First-principles data

Calculations on yttrium hexaboride in Pm-3m with r2SCAN+SOC yield a mean density of states in a window of roughly ±0.4 eV centred on E_F of 0.118 states/eV per atom.
With r2SCAN+SOC, we obtain for an In_{Sn} center (site 2 of 3) in CaPd6Sn6 in C2/m (substituted fraction x = 1/12) a mean density of states in a window of roughly ±0.4 eV centred on E_F of 0.400 states/eV per atom.
With PBEsol, we obtain for a P_{S} center in Pd3S in Cmcm (12.5% P-doped) a mean density of states in a window of roughly ±0.4 eV centred on E_F of 0.566 states/eV per atom.
Calculations on Sn substituting for Cd in YbCd in Pm-3m (1 in 16) with r2SCAN+rVV10 yield a mean density of states in a window of roughly ±0.4 eV centred on E_F of 5.474 states/eV per atom.
Calculations on LaNb2Al4 in I4/mmm with TM yield a mean density of states in a window of roughly ±0.4 eV centred on E_F of 0.720 states/eV per atom.
Calculations on La4Co2SiGe3 in Cm with r²SCAN yield a mean density of states in a window of roughly ±0.4 eV centred on E_F of 0.751 states/eV per atom and an energy of mixing ΔE_mix (reference states: La2CoGe2 and La2CoSi2, both in space group C2/m) of -8.321 meV per atom.
With r²SCAN, we obtain for As substituting for Se in PdSe in P42/mmc (12.5% As) a mean density of states in a window of roughly ±0.4 eV centred on E_F of 0.516 states/eV per atom.
Calculations on Mo substituting for W in TiTa6W in Pm-3 (1 in 4) with HSE06 yield a mean density of states in a window of roughly ±0.4 eV centred on E_F of 0.649 states/eV per atom.
Calculations on a neutral N_{i} center in La5Ag2Sb in I4/mcm (supercell of 32 atoms) with r2SCAN+SOC yield a mean density of states in a window of roughly ±0.4 eV centred on E_F of 1.106 states/eV per atom.
Calculations on EuBi2O4Cl in P4/mmm with mBEEF yield a mean density of states in a window of roughly ±0.4 eV centred on E_F of 0.213 states/eV per atom, a spin polarisation in the vicinity of the Fermi level of 98.92 % and a largest local spin magnetic moment μ_spin of 6.088 μB.
Calculations on TiIrGe in Pnma with PBEsol yield a mean density of states in a window of roughly ±0.4 eV centred on E_F of 0.675 states/eV per atom.
Calculations on a neutral Bi_{Ca} center in CaLa2CBi in P4/mmm (supercell of 30 atoms) with r2SCAN+SOC yield a mean density of states in a window of roughly ±0.4 eV centred on E_F of 0.373 states/eV per atom.
With r2SCAN+rVV10, we obtain for Pt substituting for Cu (site 2 of 2) in SrCu in P63/mmc (1 in 16) a mean density of states in a window of roughly ±0.4 eV centred on E_F of 0.546 states/eV per atom.
Calculations on MoWPt6Cu4 in I4/mmm with LDA yield a mean density of states in a window of roughly ±0.4 eV centred on E_F of 0.649 states/eV per atom.
With HSE06, we obtain for a neutral La vacancy in La3Y3ScSe8 in R-3m (30-atom cell) a mean density of states in a window of roughly ±0.4 eV centred on E_F of 0.325 states/eV per atom.
With PBEsol, we obtain for Sr4Au3Bi in I4/mmm a mean density of states in a window of roughly ±0.4 eV centred on E_F of 0.486 states/eV per atom.
Calculations on a neutral Vac_{Ta} center (site 3 of 3) in Ta3Mo2Cr3N4 in P4mm (supercell of 48 atoms) with r2SCAN+rVV10 (remark: doubtful) yield a mean density of states in a window of roughly ±0.4 eV centred on E_F of 0.349 states/eV per atom, a spin polarisation in the vicinity of the Fermi level of -5.03 %, a total spin moment m_s of the cell of 7.725 μB and a largest local spin magnetic moment μ_spin of 2.227 μB.
With r²SCAN, we obtain for N substituting for C (next to 1 Hf, 2 Nb and 3 Ta) in Hf2Ta3Nb3C8 in C2/m (6.25% N) a mean density of states in a window of roughly ±0.4 eV centred on E_F of 0.293 states/eV per atom.
Calculations on Pd substituting for Ni in BaNi2Cu3 in Cmcm (1 in 8) with HSE06 yield a mean density of states in a window of roughly ±0.4 eV centred on E_F of 0.381 states/eV per atom.
Calculations on BaAg10Zn2 in P-1 with LDA yield a mean density of states in a window of roughly ±0.4 eV centred on E_F of 0.327 states/eV per atom.
Calculations on Zn substituting for Ga in Rh7Ga in Fm-3m (1 in 4) with HSE06 yield a mean density of states in a window of roughly ±0.4 eV centred on E_F of 0.653 states/eV per atom.
With r2SCAN+rVV10, we obtain for Ag6SnSb in P-6m2 a mean density of states in a window of roughly ±0.4 eV centred on E_F of 0.255 states/eV per atom.
Calculations on a Pt_{Nb} center (12-fold site) in Nb5Se4 in I4/m (10% Pt-doped) with MS0 yield a mean density of states in a window of roughly ±0.4 eV centred on E_F of 0.489 states/eV per atom.
With r2SCAN-L, we obtain for a Se_{P} center in CrCoP in Pnma (substituted fraction x = 1/8) a mean density of states in a window of roughly ±0.4 eV centred on E_F of 0.850 states/eV per atom, a spin polarisation in the vicinity of the Fermi level of 46.01 %, a total spin moment m_s of the cell of 17.07 μB and a largest local spin magnetic moment μ_spin of 2.132 μB.